crystal	space group	system	method	EA [eV]
ordered MgSe0.5Te0.5	P4/mmm, tetragonal	(110) face, 14.3 Å thick layer	mBEEF	3.94